Simulation summary

When In2Ga6Se5S3 (space group P3m1) (-0.75% biaxial strain in the (0001) plane) is calculated with r²SCAN+D3(BJ) (remark: doubtful), the lattice constant c is 32.34 Å. When Cd5Ga3 (space group R-3m) is calculated with DFT-PBEsol (remark: doubtful), the lattice constant c is 13.90 Å. When Mg2Mn2N (space group P4/mmm) (ε_[100] = +1.5%, uniaxial) is calculated with DFT-PBE (remark: not the ground state), the lattice constant c is 3.648 Å, the density is 4.103 g/cm³, the mean distance to the nearest neighbour is 2.171 Å, the shortest distance from Mn to its first shell of neighbours is 1.824 Å and the longest distance from Mn to its first shell of neighbours is 3.094 Å. We ran DFT-PBEsol on HfTlAlBi2 (space group P-4m2) ((100) biaxial strain, ε = -0.8%) and found that its lattice constant c is 8.894 Å, its density is 8.993 g/cm³, its mean distance to the nearest neighbour is 2.976 Å, its shortest distance from Bi to its first shell of neighbours is 2.937 Å, its longest distance from Bi to its first shell of neighbours is 3.144 Å and its strain normal to the (100) plane is 0.641 %. We ran DFT-PBE on VZn2Al (space group P4/mmm) ((100) biaxial strain, ε = -2%) and found that its lattice constant c is 3.817 Å, its density is 6.300 g/cm³, its mean distance to the nearest neighbour is 2.669 Å, its shortest distance from V to its first shell of neighbours is 2.669 Å, its longest distance from V to its first shell of neighbours is 2.714 Å and its strain normal to the (100) plane is 1.346 %. When SrFeCO2 (space group P4/mmm) ((100) biaxial strain, ε = +2.4%) is calculated with DFT-PBEsol, the lattice constant c is 3.704 Å, the density is 5.277 g/cm³, the mean distance to the nearest neighbour is 2.077 Å, the shortest distance from Sr to its first shell of neighbours is 2.689 Å, the longest distance from Sr to its first shell of neighbours is 2.824 Å and the strain normal to the (100) plane is -2.182 %. When PdNi2Si3 (space group P4mm) (ε_[100] = -2%, uniaxial) is calculated with DFT (LDA), the lattice constant c is 14.35 Å, the density is 7.080 g/cm³, the mean distance to the nearest neighbour is 2.315 Å, the shortest distance from Pd to its first shell of neighbours is 2.400 Å, the longest distance from Pd to its first shell of neighbours is 2.761 Å and the mean transverse strain is 0.962 %. We ran DFT-PBE on GeSi6C7 (space group I-4m2) (-1% biaxial strain in the (100) plane) and found that its lattice constant c is 30.55 Å, its density is 3.660 g/cm³, its mean distance to the nearest neighbour is 1.890 Å, its shortest distance from Ge to its first shell of neighbours is 1.951 Å, its longest distance from Ge to its first shell of neighbours is 1.959 Å and its strain normal to the (100) plane is 0.314 %. When ZrSiC2 (space group R3m) is calculated with DFT-PBE (remark: doubtful), the lattice constant c is 16.97 Å. We ran DFT-PBEsol on ZrSi2N4 (space group R3m) ((0001) biaxial strain, ε = +2.4%) (remark: doubtful) and found that its lattice constant c is 14.63 Å, its shortest distance from N to its first shell of neighbours is 1.764 Å and its strain normal to the (0001) plane is -4.661 %. When In3GaPAs3 (space group R3m) (+3% uniaxial strain along [11-20]) is calculated with DFT-PBEsol, the lattice constant c is 41.02 Å, the density is 5.256 g/cm³, the mean distance to the nearest neighbour is 2.545 Å, the shortest distance from As to its first shell of neighbours is 2.453 Å, the longest distance from As to its first shell of neighbours is 2.626 Å and the mean transverse strain is -0.859 %. We ran DFT-r2SCAN on Sr2IrVO6 (space group I4/m) ((110) biaxial strain, ε = +3%) and found that its lattice constant c is 8.085 Å, its density is 6.969 g/cm³, its mean distance to the nearest neighbour is 2.053 Å, its shortest distance from Ir to its first shell of neighbours is 1.997 Å, its longest distance from Ir to its first shell of neighbours is 2.079 Å and its strain normal to the (110) plane is -2.194 %. We ran DFT-PBE on SiSbAsO7 (space group P6_3) ((11-20) biaxial strain, ε = +2.4%) and found that its lattice constant c is 13.48 Å, its density is 3.754 g/cm³, its mean distance to the nearest neighbour is 1.768 Å, its shortest distance from Si to its first shell of neighbours is 1.780 Å, its longest distance from Si to its first shell of neighbours is 1.852 Å and its strain normal to the (11-20) plane is -1.231 %. Measurements on unstrained In2S3 (β, I41/amd) find a density of 4.63 g/cm³ (300 K). When In2S3 (space group R-3m) (ε_[1-100] = +1%, uniaxial) is calculated with PBE+D3(BJ), the lattice constant c is 26.29 Å, the density is 4.880 g/cm³, the mean distance to the nearest neighbour is 2.582 Å, the shortest distance from In to its first shell of neighbours is 2.523 Å, the longest distance from In to its first shell of neighbours is 2.856 Å and the mean transverse strain is -0.312 %. When SrZrPd2Bi2 (space group R3m) (ε_[1-100] = -0.5%, uniaxial) is calculated with DFT-PBEsol, the lattice constant c is 23.96 Å, the density is 9.041 g/cm³, the mean distance to the nearest neighbour is 2.758 Å, the shortest distance from Pd to its first shell of neighbours is 2.607 Å, the longest distance from Pd to its first shell of neighbours is 3.135 Å and the mean transverse strain is 0.184 %. We ran DFT-r2SCAN on Ge3SiO8 (space group R-3) ((10-10) biaxial strain, ε = -1%) and found that its lattice constant c is 8.066 Å, its density is 6.320 g/cm³, its mean distance to the nearest neighbour is 1.836 Å, its shortest distance from Ge to its first shell of neighbours is 1.872 Å, its longest distance from Ge to its first shell of neighbours is 1.951 Å and its strain normal to the (10-10) plane is 0.609 %.